Q: What does LAK on r2SCAN geometries give for an O atom (bonded to 2 In and 1 Ga at 1.86 to 2.14 Å) in amorphous InGaZnO4 of low density (5.53 g/cm³) (defect-free, quenched sample 6) (remark: such values missed their lab check; a learned potential made the glass)?
A: The ¹⁷O C_Q is 4.54 MHz.

Task: estimate the r2SCAN+rVV10 result for an inhibitor layer of FC6H4NH2 (bound by FC6H4NH2 → C6H5NF* + H*, opening a bond of the surface) on methylated amorphous SiO2 (a model of SiOCH), with 2.8 Si-CH3 and 1.4 OH per nm² (1.45 nm² cell, 0.7 molecules per nm²) (remark: one patch of a glass that a learned potential made; the slab may have a lower form; this layer may not form).
Answer: van der Waals footprint of the molecules as a fraction of the surface area 0.28, largest pinhole diameter 9.5 Å and mean height of the topmost atoms of the molecules above the surface 4.0 Å